Computed values

## SrNiZnGe2 (I-4m2, No. 119)
r2SCAN meta-GGA results
electric field gradient V_zz at Sr: 0.48 ×10²¹ V/m²
Sr quadrupolar asymmetry parameter η_Q: 0.00
magnitude of the Sr quadrupole coupling constant: 3.56 MHz
highest nuclear quadrupole resonance frequency of strontium: 0.594 MHz
electric field gradient V_zz at Ni: 1.06 ×10²¹ V/m²
Ni quadrupolar asymmetry parameter η_Q: 0.00

## Fr2NaLaCl6 (Fm-3m, No. 225)
r2SCAN+rVV10 results
per-atom electron population of the occupied La(5d) states: 1.6
per-atom electron population of the occupied La(4f) states: 0.2
centre of gravity of the occupied La 4f states with respect to the top of the valence band: -0.53 eV
per-atom electron population of the occupied Cl(3p) states: 5.6
centre of gravity of the occupied Cl 3p states with respect to the top of the valence band: -0.80 eV

## KBiSnS3 (P21/m, No. 11), 119Sn Mössbauer resonance
r2SCAN+rVV10 results
Sn Mössbauer isomer shift with respect to CaSnO3 or SnO2: 3.13 mm/s
quadrupole splitting ΔE_Q of Sn: 1.31 mm/s
electric field gradient V_zz at Sn: -15.7 ×10²¹ V/m²
Sn quadrupolar asymmetry parameter η_Q: 0.22

## Ba2MoO4 (Immm)
r2SCAN+U results
single-crystal elastic constant C11: 270 GPa
single-crystal elastic constant C12: 60.0 GPa
single-crystal elastic constant C13: 75.3 GPa
single-crystal elastic constant C22: 218 GPa
single-crystal elastic constant C23: 76.5 GPa
single-crystal elastic constant C33: 191 GPa

## Ca2GaGe3 (Fmmm, No. 69)
r2SCAN meta-GGA results
per-atom electron population of the occupied Ge(4p) states: 3.2
centre of gravity of the occupied Ge 4p states with respect to the Fermi energy: -3.17 eV

## Hf5MoN6 (C2/m, No. 12)
r2SCAN meta-GGA results
cell volume per atom: 11.4 Å³ per atom

## Bi14O16(SO2)(SO4)4 (C2, No. 5)
r2SCAN meta-GGA results
m_h* (∥ b): 8.9 m_e
hole effective mass at 15° from the c* axis: 41 m_e

## Hf5MnRh4 (P4/mmm)
r2SCAN meta-GGA results
CIELAB lightness L*: 73
CIELAB a*: 4
CIELAB b*: 2
chroma C*: 4